Within HISS, a (11-20)-oriented surface of hafnium oxide (Hf3O) (P6322) (11.0 Å film) (remark: doubtful: it includes the strain energy of another functional's geometry) is found to have a surface energy of 2.79 J/m².